Compound	Space group	Functional	Remark	Relative total energy (Cmc21 phase taken as zero) [meV atom⁻¹]
hydrogen bromide	P63/mmc	r2SCAN+D3(BJ)	-	446.8
SiSe	Fm-3m	vdW-DF	-	370.9
silicon phosphide	C2/m	rev-vdW-DF2	-	-1.450
molybdenum diphosphide	Pa-3	PBEsol+SOC	doubtful: it includes the strain energy of another functional's geometry	870.4